At the DFT (r2SCAN) level, Sc₂NbRu₃ in Cmmm shows an enthalpy of formation of -0.6 eV/atom.
At the DFT (r2SCAN) level, ordered SrAg₂In₁.₅Ga₀.₅ in P4̄m2 shows a N(EF) of 0.50 per eV per atom.
At the r²SCAN+rVV10 level, Ba₇Fe₆S₁₄ in C2/c shows a net spin moment of 0.0 μB/atom.
At the r²SCAN+rVV10 level, C₁₆H₁₄Cl₃N₃O in P1̄ shows an enthalpy of formation of -0.1 eV/atom.
According to DFT (r2SCAN), Ni₅Ir₄Si₄ in I4/m has a number of 3d electrons per nickel atom in filled states of 8.9, an occupied Ni 3d band centre relative to EF of -2.20 eV, a number of 5d electrons per iridium atom in filled states of 8.1, an occupied Ir 5d band centre relative to EF of -3.60 eV, a number of 3p electrons per silicon atom in filled states of 2.9 and an occupied Si 3p band centre relative to EF of -5.48 eV.
According to DFT (r2SCAN), Co₃Ni₂ in R3̄m has an average Bader charge of Co of 0.06 e and an average Bader charge of Ni of -0.09 e.
At the r²SCAN+rVV10 shifted to the HSE06 gap level, C₅H₄LiNO₃S in P1̄ shows an energy at which direct absorption first reaches 1 per micrometre of 5.22 eV, a calculated absorption edge offset above Eg of 0.02 eV, an energy at which direct absorption first reaches 10 per micrometre of 5.33 eV, an α_dir(589 nm) of 0.00 per μm and a maximum theoretical PV efficiency for a 0.5-micrometer-thick absorber (direct absorption only) of 0.0 %.
According to DFT (r2SCAN), Heusler Pd2TiAl in Fm-3m has an unscreened Drude ħω_p of 4.18 eV, a lowest bulk plasmon energy of 13.04 eV, a solar absorptance of an opaque sample of 46 %, a T_vis of a 10 nm film of 28 % and an average interband dielectric loss factor ε″ over the 800–2500 nm band of 31.